Simulation summary

| Crystal | Symmetry | System | Method | Remark | Result |
|---|---|---|---|---|---|
| pyrite-type PdN₂ | Pa-3 | Cu replacing Pd, substituted fraction x = 1/16 | r2SCAN+D3(BJ)+SOC | doubtful | substitutional energy 0.31 eV |
| Zn₂Ag₈Sc | - | (110) film, roughly 8 angstroms thick, using the ordered phase's crystallographic axes, outermost silver atoms replaced by gold | DFT (PBEsol) | - | density of electronic states g(E) within roughly 0.2 eV on either side of the Fermi level 0.417 states/eV per atom |
| CsVCl6 | C2/m | (010) surface, 13.8 Å film | DFT (PBEsol) | - | γ_surf 0.04 J m⁻² |
| BiTaY₂O₈ | I-4m2 | - | r2SCAN meta-GGA | - | ΔE_mix vs. I41/amd YBiO₄ and I41/amd YTaO₄ 8.616 meV per atom |